{"formula": "Na2Pb2S3", "sg": "C2/m", "xc": "HSE12", "computed electronic band gap [eV]": 2.1}